Crystal & Symmetry & Functional & Remark & Result \\
\hline
GdMoO4Cl & C2/m, #12 & r2SCAN meta-GGA & without LO-TO splitting & highest zone-center phonon 962 cm⁻¹ \\
Y3Al2 & P4_2/mnm, #136 & r2SCAN meta-GGA & - & thermal pressure at 300 K (a) 2.1 MPa/K; thermal pressure at 300 K (b) 2.1 MPa/K; thermal pressure at 300 K (c) 1.9 MPa/K \\